DFT results

formula; space group; theory; remark; alloy formation enthalpy from the P3m1 parent compounds LaScTe₃ and LaGaTe₃ [meV atom⁻¹]
GaSc₂La₃Te₉; P31m; vdW-DF-cx; doubtful: it includes the strain energy of another functional's geometry; 7.102
La3ScGa2Te9; P31m; PET-MAD-S 1.6 (machine-learned potential); doubtful: it includes the strain energy of another functional's geometry; 1.283